[r2SCAN] Co7Fe2Y3 (R-3m, #166): per-atom electron population of the occupied Y(4d) states = 2.4, E_F-referenced center of mass of the occupied Y 4d partial DOS = -2.51 eV, per-atom electron population of the occupied Fe(3d) states = 6.7, E_F-referenced center of mass of the occupied Fe 3d partial DOS = -3.03 eV, per-atom electron population of the occupied Co(3d) states = 7.8, E_F-referenced center of mass of the occupied Co 3d partial DOS = -2.47 eV
[r2SCAN] Ni4Mn3Ge4 (Immm, #71): per-atom electron population of the occupied Ge(4p) states = 3.3, E_F-referenced center of mass of the occupied Ge 4p partial DOS = -4.09 eV
[r2SCAN] PbK2TeO6 (R3, #146): per-atom electron population of the occupied Te(5s) states = 0.8, DOS-weighted average of E − E_VBM over occupied Te 5s states = -8.89 eV, per-atom electron population of the occupied Te(5p) states = 1.3, DOS-weighted average of E − E_VBM over occupied Te 5p states = -4.48 eV, per-atom electron population of the occupied O(2p) states = 5.0, DOS-weighted average of E − E_VBM over occupied O 2p states = -1.72 eV
[r2SCAN+rVV10] Rb2FeGaSe4 (Fddd): per-atom electron population of the occupied Ga(4p) states = 1.9, per-atom electron population of the occupied Se(4p) states = 4.8, DOS-weighted average of E − E_VBM over occupied Se 4p states = -2.00 eV
[r2SCAN+rVV10] C7H3N3O4 (Pbcn, #60): per-atom electron population of the occupied C(2p) states = 2.6, DOS-weighted average of E − E_VBM over occupied C 2p states = -4.63 eV, per-atom electron population of the occupied H(1s) states = 0.7, DOS-weighted average of E − E_VBM over occupied H 1s states = -5.32 eV, per-atom electron population of the occupied O(2p) states = 4.3, DOS-weighted average of E − E_VBM over occupied O 2p states = -3.24 eV
[r2SCAN+rVV10] BaAt3 (P21/m, #11): per-atom electron population of the occupied Ba(5p) states = 6.0, E_F-referenced center of mass of the occupied Ba 5p partial DOS = -13.47 eV, per-atom electron population of the occupied At(6p) states = 5.5, E_F-referenced center of mass of the occupied At 6p partial DOS = -2.36 eV
[r2SCAN+rVV10] PbInBaH (P3m1, #156): per-atom electron population of the occupied Pb(6s) states = 1.5, DOS-weighted average of E − E_VBM over occupied Pb 6s states = -8.64 eV, per-atom electron population of the occupied Pb(6p) states = 3.3, DOS-weighted average of E − E_VBM over occupied Pb 6p states = -1.91 eV, per-atom electron population of the occupied H(1s) states = 1.3, DOS-weighted average of E − E_VBM over occupied H 1s states = -4.41 eV
[r2SCAN+rVV10] Ba6As3N (R-3, #148): per-atom electron population of the occupied N(2p) states = 4.8, DOS-weighted average of E − E_VBM over occupied N 2p states = -0.56 eV
[r2SCAN] InNaRb2O3 (Cmme, #67): per-atom electron population of the occupied Rb(4p) states = 5.9, DOS-weighted average of E − E_VBM over occupied Rb 4p states = -10.12 eV, per-atom electron population of the occupied In(5s) states = 0.7, DOS-weighted average of E − E_VBM over occupied In 5s states = -4.87 eV, per-atom electron population of the occupied In(5p) states = 0.9, DOS-weighted average of E − E_VBM over occupied In 5p states = -1.93 eV
[r2SCAN] Pd4SrNa (F-43m, #216): per-atom electron population of the occupied Pd(4d) states = 9.5, E_F-referenced center of mass of the occupied Pd 4d partial DOS = -2.42 eV
[r2SCAN] Ca2La2In2N (I41/amd): per-atom electron population of the occupied La(5d) states = 2.0, E_F-referenced center of mass of the occupied La 5d partial DOS = -2.08 eV, per-atom electron population of the occupied La(4f) states = 0.2, E_F-referenced center of mass of the occupied La 4f partial DOS = -2.19 eV, per-atom electron population of the occupied In(5s) states = 1.3, E_F-referenced center of mass of the occupied In 5s partial DOS = -5.60 eV
[r2SCAN] InIr3Te5 (P2/m): per-atom electron population of the occupied In(5s) states = 1.4, E_F-referenced center of mass of the occupied In 5s partial DOS = -5.40 eV, per-atom electron population of the occupied In(5p) states = 1.9, per-atom electron population of the occupied Ir(5d) states = 8.0, E_F-referenced center of mass of the occupied Ir 5d partial DOS = -3.33 eV, per-atom electron population of the occupied Te(5s) states = 1.8
[r2SCAN+U] NbCrCa2O6 (P21/c, #14): per-atom electron population of the occupied Cr(3d) states = 4.1, DOS-weighted average of E − E_VBM over occupied Cr 3d states = -2.29 eV, per-atom electron population of the occupied Nb(4d) states = 2.6, DOS-weighted average of E − E_VBM over occupied Nb 4d states = -4.64 eV, per-atom electron population of the occupied O(2p) states = 5.1, DOS-weighted average of E − E_VBM over occupied O 2p states = -3.13 eV
[r2SCAN] GaRh2Sc6 (Immm, #71): per-atom electron population of the occupied Sc(3d) states = 1.8, E_F-referenced center of mass of the occupied Sc 3d partial DOS = -1.61 eV, per-atom electron population of the occupied Rh(4d) states = 8.4, E_F-referenced center of mass of the occupied Rh 4d partial DOS = -3.01 eV, per-atom electron population of the occupied Ga(4s) states = 1.3, E_F-referenced center of mass of the occupied Ga 4s partial DOS = -6.41 eV
[r2SCAN+rVV10] NbRaFrSe4 (P21/m, #11): per-atom electron population of the occupied Nb(4d) states = 4.0, per-atom electron population of the occupied Se(4p) states = 4.8, DOS-weighted average of E − E_VBM over occupied Se 4p states = -1.65 eV
[r2SCAN] AlIrV6 (Amm2, #38): per-atom electron population of the occupied V(3d) states = 4.0, E_F-referenced center of mass of the occupied V 3d partial DOS = -1.67 eV, per-atom electron population of the occupied Ir(5d) states = 7.8, E_F-referenced center of mass of the occupied Ir 5d partial DOS = -4.10 eV, per-atom electron population of the occupied Al(3p) states = 2.7, E_F-referenced center of mass of the occupied Al 3p partial DOS = -3.07 eV
[r2SCAN] ZnAg2Y3 (P4/mmm, #123): per-atom electron population of the occupied Y(4d) states = 2.3, E_F-referenced center of mass of the occupied Y 4d partial DOS = -1.85 eV, per-atom electron population of the occupied Ag(4d) states = 9.7, E_F-referenced center of mass of the occupied Ag 4d partial DOS = -5.27 eV, per-atom electron population of the occupied Zn(3d) states = 9.9, E_F-referenced center of mass of the occupied Zn 3d partial DOS = -7.20 eV
[r2SCAN] ZnCuPtNi (F-43m, #216): per-atom electron population of the occupied Zn(3d) states = 10, E_F-referenced center of mass of the occupied Zn 3d partial DOS = -7.24 eV
[r2SCAN+rVV10] In4RbBr5 (I4/m, #87): per-atom electron population of the occupied Rb(4p) states = 6.0, DOS-weighted average of E − E_VBM over occupied Rb 4p states = -10.84 eV, per-atom electron population of the occupied In(5s) states = 1.9, DOS-weighted average of E − E_VBM over occupied In 5s states = -2.99 eV, per-atom electron population of the occupied In(5p) states = 0.8, per-atom electron population of the occupied Br(4p) states = 5.4
[r2SCAN] Y2PdGe3 (P6/mmm): per-atom electron population of the occupied Y(4d) states = 2.0, E_F-referenced center of mass of the occupied Y 4d partial DOS = -2.66 eV, per-atom electron population of the occupied Pd(4d) states = 9.3, E_F-referenced center of mass of the occupied Pd 4d partial DOS = -3.93 eV, per-atom electron population of the occupied Ge(4s) states = 1.3, E_F-referenced center of mass of the occupied Ge 4s partial DOS = -9.58 eV
[r2SCAN] Pd3Sc3Ge2Si (P-62m, #189): per-atom electron population of the occupied Sc(3d) states = 1.8, E_F-referenced center of mass of the occupied Sc 3d partial DOS = -2.18 eV, per-atom electron population of the occupied Pd(4d) states = 9.2, E_F-referenced center of mass of the occupied Pd 4d partial DOS = -3.76 eV, per-atom electron population of the occupied Ge(4s) states = 1.4, E_F-referenced center of mass of the occupied Ge 4s partial DOS = -9.05 eV
[r2SCAN] Rh4FeY2B4 (Fmmm, #69): per-atom electron population of the occupied B(2p) states = 2.4, E_F-referenced center of mass of the occupied B 2p partial DOS = -4.02 eV
[r2SCAN] BiMgO5P (P21/c, #14): per-atom electron population of the occupied O(2p) states = 5.1, DOS-weighted average of E − E_VBM over occupied O 2p states = -2.62 eV
[r2SCAN+U] NH5VBP2O9 (P21/c, #14): per-atom electron population of the occupied N(2p) states = 4.2, DOS-weighted average of E − E_VBM over occupied N 2p states = -8.66 eV, per-atom electron population of the occupied H(1s) states = 0.4, DOS-weighted average of E − E_VBM over occupied H 1s states = -8.76 eV, per-atom electron population of the occupied V(3d) states = 3.1, DOS-weighted average of E − E_VBM over occupied V 3d states = -2.22 eV
[r2SCAN] CaBaSbF7 (P21/c, #14): per-atom electron population of the occupied Ba(5p) states = 6.0, DOS-weighted average of E − E_VBM over occupied Ba 5p states = -10.05 eV, per-atom electron population of the occupied Sb(5s) states = 1.6, DOS-weighted average of E − E_VBM over occupied Sb 5s states = -5.17 eV, per-atom electron population of the occupied Sb(5p) states = 1.2, DOS-weighted average of E − E_VBM over occupied Sb 5p states = -3.95 eV
[r2SCAN] In3NiY2 (Pmm2, #25): per-atom electron population of the occupied Y(4d) states = 2.1, E_F-referenced center of mass of the occupied Y 4d partial DOS = -2.15 eV, per-atom electron population of the occupied Ni(3d) states = 8.9, E_F-referenced center of mass of the occupied Ni 3d partial DOS = -1.57 eV, per-atom electron population of the occupied In(5s) states = 1.1, E_F-referenced center of mass of the occupied In 5s partial DOS = -6.19 eV
[r2SCAN] In3Ir2MgCa2 (Cm, #8): per-atom electron population of the occupied Ir(5d) states = 8.5, E_F-referenced center of mass of the occupied Ir 5d partial DOS = -2.11 eV, per-atom electron population of the occupied In(5s) states = 1.3, E_F-referenced center of mass of the occupied In 5s partial DOS = -5.74 eV, per-atom electron population of the occupied In(5p) states = 2.4, E_F-referenced center of mass of the occupied In 5p partial DOS = -2.76 eV
[r2SCAN] Y5Co2Ir (I4/mcm): per-atom electron population of the occupied Y(4d) states = 2.1, E_F-referenced center of mass of the occupied Y 4d partial DOS = -1.82 eV, per-atom electron population of the occupied Co(3d) states = 7.9, E_F-referenced center of mass of the occupied Co 3d partial DOS = -1.84 eV, per-atom electron population of the occupied Ir(5d) states = 8.1, E_F-referenced center of mass of the occupied Ir 5d partial DOS = -2.54 eV
[r2SCAN] Ca2In4Sn3 (C2/m): per-atom electron population of the occupied In(5s) states = 1.4, E_F-referenced center of mass of the occupied In 5s partial DOS = -4.84 eV, per-atom electron population of the occupied In(5p) states = 2.0, E_F-referenced center of mass of the occupied In 5p partial DOS = -3.05 eV, per-atom electron population of the occupied Sn(5s) states = 1.6, E_F-referenced center of mass of the occupied Sn 5s partial DOS = -6.67 eV
[r2SCAN] ZnCo4Hf (F-43m, #216): per-atom electron population of the occupied Hf(5d) states = 3.5, E_F-referenced center of mass of the occupied Hf 5d partial DOS = -2.91 eV, per-atom electron population of the occupied Co(3d) states = 7.8, E_F-referenced center of mass of the occupied Co 3d partial DOS = -2.74 eV, per-atom electron population of the occupied Zn(3d) states = 9.9, E_F-referenced center of mass of the occupied Zn 3d partial DOS = -7.47 eV
[r2SCAN] Sc4CBi2 (I4/mmm): per-atom electron population of the occupied Bi(6p) states = 4.0, E_F-referenced center of mass of the occupied Bi 6p partial DOS = -3.33 eV
[r2SCAN] AuTiZr2N (P4/mmm, #123): per-atom electron population of the occupied Zr(4d) states = 2.9, E_F-referenced center of mass of the occupied Zr 4d partial DOS = -2.44 eV, per-atom electron population of the occupied Ti(3d) states = 2.8, E_F-referenced center of mass of the occupied Ti 3d partial DOS = -1.81 eV, per-atom electron population of the occupied Au(5d) states = 9.5, E_F-referenced center of mass of the occupied Au 5d partial DOS = -5.01 eV